Calculated properties

1. isopropyl anion formation by dissociative electron capture on gas-phase Nb(iPr)F4, with neutral NbF4: B2GP-PLYP-D3(BJ)//ωB97X-D3(BJ) (remark: not checked against measurements) thermochemical threshold energy at 0 K 2.52 eV
2. gas-phase dissociative ionization e⁻ + WCl4(OiPr)2 → WCl4(OiPr)⁺ + OiPr + 2 e⁻: PBE0-D3(BJ)//ωB97X-D3(BJ) (remark: not checked against measurements) thermochemical threshold energy at 0 K 10.70 eV
3. gas-phase dissociative electron attachment e⁻ + PtCl2(tmeda) → PtCl(tmeda) + Cl⁻, tmeda: tetramethylethylenediamine: PBE0-D3(BJ)//ωB97X-D3(BJ) (remark: not checked against measurements) thermochemical threshold energy at 0 K 0.52 eV
4. electron-attachment-induced dissociation of gaseous ScCl3(py) into ScCl2(py) and a free Cl⁻ ion, py: pyridine: ωB97M-V//ωB97X-D3(BJ) (remark: not checked against measurements) thermochemical threshold energy at 0 K 1.61 eV